DFT results

r2SCAN+D3(BJ) gives ZnSn<sub>3</sub>O<sub>4</sub> in Amm2, #38 (biaxially strained by -3% in the (001) plane) a calculated smallest direct gap of 2.206 eV.